Calculated properties

1. As diffusing along the Rh(111)/TiN(111) CSL interface (Ti termination), matched at 16:13 surface cells, rotated by 13.9°, TiN strained by -0.4% and -0.4%: r²SCAN (remark: this method missed its lab check; an idealized interface) As_Rh–V_Rh pair migration barrier along [$\bar{1}$01] 1.60 eV, As_Rh–V_Rh pair migration barrier along [1$\bar{2}$1] 1.60 eV
2. AlAs (F-43m) with Te on 6.25% of the As sites (1.4×10²¹ cm⁻³), periodic array of neutral dopants, at the undoped r2SCAN lattice, no spin-orbit coupling: TASK on r2SCAN geometries (remark: not checked against measurements) height of the Fermi level above the conduction band bottom in the undoped crystal with the same free-electron density and a uniform neutralising background 0.542 eV